Simulation summary

At the RPBE on rescaled r2SCAN geometries level, one Ar atom captured by the Al monovacancy in tetragonal Al₃Ru₂ in I4/mmm, No. 139 (lowest in energy of the symmetry-distinct Al sites) (remark: not checked against measurements; the small cell strains the interstitial, raising its energy) shows a log10 of the vacancy-to-host-atom ratio at which half of the argon is trapped at 100 °C of -71.3, a log10 of the vacancy-to-host-atom ratio at which half of the argon is trapped at 400 °C of -39.9 and a log10 of the vacancy-to-host-atom ratio at which half of the argon is trapped at 800 °C of -25.3.